Calculated properties

| Crystal | Space group | Case | Theory | Remark | Result |
|---|---|---|---|---|---|
| (100)-oriented β-ZrF4 surface | - | reaction ZrH* + F* + SiH4(g) → ZrH2* + SiH3F(g) at a top Zr atom (originally bonded to 6 F), 1.54 nm² cell | ωB97M-V//r²SCAN+rVV10 | not checked against measurements | energy of reaction for ligand uptake 0.95 eV |
| B4 ZnO | - | tin dopant on a zinc site, charge +1, spin 1/2, about C3v symmetry, nucleus: Zn with 4 O at 1.95 to 2.04 Å, 3.31 Å from the atom with the most spin, mean of 3 alike | r²SCAN on HSE06 geometries | probably depends on the cell's size | ⁶⁷Zn electric quadrupole coupling e²qQ/h 14.7 MHz; net unpaired spin inside the atomic Voronoi polyhedron 0.009 electrons |
| diamond cubic Si | - | gold-hydrogen pair (Au_{Si}–H_{i}), net spin 1 μB at charge +1 and 2 μB at charge 0 | HISS | the spin is unsure; such values missed their lab check | vertical emission energy for radiative electron capture at charge state +1 1.01 eV; vertical photoionisation energy for electron release from charge state 0 1.23 eV; vertical luminescence energy for valence-band hole capture, initial defect charge 0 0.19 eV; vertical photoionization energy for hole emission from charge state +1 0.41 eV |
| α-quartz GeO2 | P3121 | Fe on Ge's site | r²SCAN with HSE06 band edges | a further charge may be stable; this method missed its lab check | lowest stable charge state q -1 e |